rhombohedral zinc arsenide (Zn4As3) (R-3m)
functional: DFT-PBEsol
remark: doubtful
electronic DOS in a window of about ±0.2 eV centered on the Fermi energy: 0.432 states/eV per atom

RuCoAl2 (Fm-3m)
functional: DFT (r2SCAN)
remark: doubtful
electronic DOS in a window of about ±0.2 eV centered on the Fermi energy: 0.372 states/eV per atom

rhombohedral molybdenum titanium carbide (MoTiC2) (R-3m)
functional: DFT-PBE
electronic DOS in a window of about ±0.2 eV centered on the Fermi energy: 0.342 states/eV per atom
average Fermi velocity: 5.134 10⁵ m/s

monoclinic iron silver selenide (Fe3Ag3Se4) (Cm)
functional: revTPSS
electronic DOS in a window of about ±0.2 eV centered on the Fermi energy: 0.685 states/eV per atom
spin polarization near the Fermi level: -49.31 %
maximum atom-resolved spin moment: 3.035 μ_B